Computed values

gas-phase dissociative electron attachment e⁻ + B(SiMe3)Cl2 → B(SiMe3)Cl⁻ + Cl | r2SCAN-D4//ωB97X-D3(BJ) (remark: not checked against measurements; a ground state's spin is unsure) | thermodynamic energy threshold E_thr at 0 K 4.16 eV
(110)Si/SiO2 structure, Si atom (bonded to 4 O at 1.60 to 1.62 Å; 3.9 Å into the amorphous SiO2 from the interface) in a stack | HSE (remark: one small model of the interface) | ground-state Si partial charge from intrinsic atomic orbitals 1.85 e
cubic cobalt monoaluminide (CoAl) [Pm-3m], freestanding (111) thin film (t = 1.87 nm), 23 atomic layers, symmetric Al termination | RPBE on rescaled PBEsol geometries (remark: this method missed its lab check on elements' work functions) | work function 4.50 eV
NH2/OH/NH-terminated amorphous Si2N2O (1.7, 3.4 and 3.4 groups/nm², respectively), methylsilane adsorbed, A = 1.18 nm², P = 10 Pa | transition-state theory on HSE06-D3(BJ)//r2SCAN+rVV10 (remark: not checked against measurements; one patch of a glass that a learned potential made; the slab has a lower form) | lg θeq for molecular adsorption at 250 °C, with no reactions considered -7.0
an O vacancy with 2 La in place of Hf and Zr beside it near the interface of orthorhombic Hf0.5Zr0.5O2(100) on amorphous SiO2, 0.3 Å into the orthorhombic Hf0.5Zr0.5O2 from interface 1 | TASK (remark: one site in one model; the same calculation in HSE06 missed its lab check) | (0/-2) charge transition level above the VBM of orthorhombic Hf0.5Zr0.5O2 4.58 eV
2H-WS2 (P63/mmc) with Br on 2.08% of the S sites (7.7×10²⁰ cm⁻³), bulk layered crystal, periodic array of neutral dopants, at the undoped r2SCAN+rVV10 lattice, no spin-orbit coupling | r2SCAN on r2SCAN+rVV10 geometries (remark: not checked against measurements; its carriers are neither clearly free nor bound) | EV(doped) − EV(undoped) with the host cores aligned -0.028 eV | retained spectral weight at the valence band maximum (VBM) 99 % | bromine character of the valence band edge 0.2 % | doping-induced conduction band edge shift (aligned at the host cores) -0.095 eV | spectral weight PKm(k) of the conduction band edge state 91 % | Br character of the CBM 2.0 %
XeF2 adsorbed on fluorinated monoclinic HfO2(001), with 7.6 bridging F per nm², coverage 0.95 per nm², intact | rev-vdW-DF2//r2SCAN+rVV10 (remark: not checked against measurements; one of several forms of this termination; the surface is metastable, as it has a lower form; at best metastable, as a reacted form is lower in r2SCAN+rVV10) | adsorption energy (negative if bound) -0.87 eV
amorphous In-Ga-Zn-O (In:Ga:Zn = 2:1:2), Ga atom (bonded to 5 O; 3.86 Å from the defect) at an O vacancy holding one H (charge +1; as H on metal; the missing O was bonded to 2 In and 2 Zn; nearest metals Zn at 1.8 Å, Zn at 1.9 Å, In at 2.2 Å, In at 2.6 Å and Ga at 3.4 Å) | HSE06 on r2SCAN geometries (remark: such values missed their lab check; a learned potential made the glass) | NQCC C_Q for Ga-71 12.0 MHz
gas-phase reaction GeHEt3 → GeEt3 + H | ωB97M(2)//PBE0-D3(BJ) | BDE at 298 K 359.4 kJ mol⁻¹
wz-Al0.75Sc0.25N with a cation-site B concentration of 8.33%, film orientation (0001), -1% biaxial strain, Al32Sc12B4N48 simulation cell, one quasi-random structure | DFT-LDA (remark: not checked against measurements) | static relative permittivity εr normal to c at constant strain 10.30 | static dielectric constant along c at fixed strain 12.29
clean (111) surface of copper, reaction AlMe2(OiPr) → AlMe2* + OiPr* (AlMe2(OiPr) = isopropoxodimethylaluminium), 0.88 nm² supercell | RPBE//r2SCAN+rVV10 (remark: not checked against measurements) | ΔEr for forming the adsorbed products from the non-interacting reactants 1.12 eV
pristine (110) facet of W, ordered monolayer of the thiol C11H24OS (R-SH → RS* + ½ H2, R = 11-hydroxyundecyl), areal density 4.72 nm⁻², 1-molecule supercell | rev-vdW-DF2 (remark: this kind of calculation missed its lab check; such changes were mostly too negative) | work-function modification Δϕ due to the coating -2.98 eV
the gas-phase reaction Ta(NEt2)5 → TaH(NEt2)4 + EtN=CHMe | ωB97M(2)//PBE0-D3(BJ) (remark: not checked against measurements) | one-step activation enthalpy at 298 K 155.4 kJ mol⁻¹
gas-phase reaction ZnMe(OEt) → Zn(OEt) + Me | ωB97M-V//PBE0-D3(BJ) (remark: this method missed its lab check) | BDE at 298 K 319.2 kJ mol⁻¹ | ΔrG (298 K, 1 bar) 277 kJ mol⁻¹ | ΔrG (500 K, 1 bar) 246 kJ mol⁻¹ | ΔrG (700 K, 1 bar) 215 kJ mol⁻¹
pristine RuAl(110), surface Al atom (bonded to 6 Ru and Al, and to O of the adsorbate; 0.1 Å above the adsorbate-free surface's top heavy atom; one of 2 alike) beside reacted O2 (split into 2 × O (on Al and Ru)), surface coverage 1.00 nm⁻² | r2SCAN ΔSCF on r2SCAN+rVV10 geometries (remark: its lab check passed, but had no case like this; its calibration, in a metal, may not carry over; other products may be lower) | Al 2p3/2 BE (vs. EF, one-point calibration to experiment) 72.12 eV
amorphous In-Ga-Zn-O (In:Ga:Zn = 5:1:6), O atom (bonded to 1 In, 1 Ga and 1 Zn; 3.40 Å from the defect) at an O vacancy (charge +2; the missing O was bonded to 2 In and 2 Zn; nearest metals In at 2.2 Å, Zn at 2.2 Å, Zn at 2.2 Å, In at 2.3 Å and Zn at 3.6 Å) | LAK on r2SCAN geometries (remark: such values missed their lab check; a learned potential made the glass; includes a lasting rearrangement of the glass) | C_Q (e²qQ/h) of ¹⁷O 5.92 MHz
amorphous In-Ga-Zn-O (In:Ga:Zn = 2:3:1), Ga atom (with a share of the trapped electrons; neighbours O at 1.90, 1.93 and 1.98 Å; nearest metal Ga at 2.40 Å; 2.52 Å from the defect) at interstitial H (charge -1; as a hydroxyl; nearest metals Zn at 2.5 Å, Ga at 2.5 Å, Ga at 2.6 Å, Ga at 2.8 Å and Ga at 3.2 Å) | LAK on r2SCAN geometries (remark: such values missed their lab check; a learned potential made the glass; metals trap two of the electrons, and in HSE06 such forms are almost never as stable as charge +1) | NQCC C_Q for Ga-71 39.2 MHz | asymmetry parameter of the nuclear quadrupole interaction 0.48
monoclinic zirconium(IV) oxide, titanium incorporated on the zirconium sublattice, q = 0 | r²SCAN (remark: such values missed their lab check) | initial-state ΔEB(O 1s), defective minus perfect crystal, for a single atom 1.9 Å from the defect centre (lower signed value of 2 site types there) 0.21 eV | O 1s BE(defective) − BE(pristine), initial state only, single atom, higher-valued of 2 kinds of site at 1.9 Å from the defect centre 0.37 eV | defect-induced change in the 1s binding energy of one oxygen atom 2.0 Å from the center of the defect (initial-state model, relative to the perfect crystal) 0.16 eV | initial-state EB(defective) − EB(pristine) for O 1s, averaged over 2 atoms 2.1 Å from the defect center -0.04 eV | initial-state EB(defective) − EB(pristine) for O 1s, averaged over 2 atoms 2.3 Å from the defect center -0.14 eV | defect-induced change in the 1s binding energy of one oxygen atom 3.7 Å from the center of the defect (initial-state model, relative to the perfect crystal) 0.01 eV
monoclinic gallium sesquioxide, phosphorus incorporated on the oxygen sublattice, charge +2, spin 1/2, on the O site with 3 Ga at a mean 1.91 Å, about C1 symmetry, nucleus: P with 1 O at 1.64 Å and 2 Ga at 2.24 to 2.38 Å, part of the defect and with the most spin | r2SCAN on HSE06 geometries (remark: this charge is never the stable one; the isotropic part lacks core polarization) | ³¹P Fermi contact hyperfine constant 305 MHz | ³¹P anisotropic hyperfine coupling constant b (A∥ = a + 2b) 239 MHz
an isolated pair of neutral Zn and Ir atoms, lowest electronic state found | scalar-relativistic r2SCAN | HOMO level at 0.8 Å separation -5.23 eV | HOMO level at 0.9 Å separation -5.12 eV | HOMO level at 1 Å separation -4.99 eV | HOMO level at 1.1 Å separation -4.86 eV | HOMO level at 1.2 Å separation -4.77 eV | HOMO level at 1.3 Å separation -4.72 eV
reaction Ir(acac)3* → Ir(acac)2* + acac* on Ir(111) precovered with 1.2 acac per nm², 1.61 nm² cell, acac: acetylacetonate | r2SCAN+rVV10//rev-vdW-DF2 (remark: the same calculation in rev-vdW-DF2 missed its lab check on clean surfaces' barriers; the barrier may be far too high, as the path may not begin at the reactant's lowest pose; any barrier to entering the layer is left out; DFT didn't follow the whole path) | energy of the activated complex relative to the reactant in the gas phase -1.17 eV
AsH3 adsorbed on the hydroxylated (110) surface of rutile SnO2 carrying 4.7 terminal and 4.7 bridging OH per nm², non-dissociative adsorption, θ = 0.78 nm⁻² | r2SCAN+rVV10 | adsorbate charge state from Bader charge analysis (net charge, electron gain negative) 0.03 e | adsorbate-induced shift of the vacuum level -0.06 eV
HfF4(100) with one added HfF4 unit, reaction Hf* + F* + SiCl4(g) → HfCl* + SiFCl3(g) at the added Hf atom (originally bonded to 6 F), 1.52 nm² cell | rev-vdW-DF2//r2SCAN+rVV10 (remark: not checked against measurements) | reaction energy ΔE for taking up the ligand -0.21 eV
gaseous Sn(C5Me5)2 | PBE0-D3(BJ) | magnitude of the dipole moment 0.19 D | energy of the highest occupied molecular orbital -5.28 eV | calculated HOMO-LUMO energy gap 4.57 eV | vibrational zero-point energy 1159.4 kJ mol⁻¹ | standard absolute molar entropy, 298 K 746 J/(mol K) | strongest infrared absorption peak, harmonic wavenumber 3031 1/cm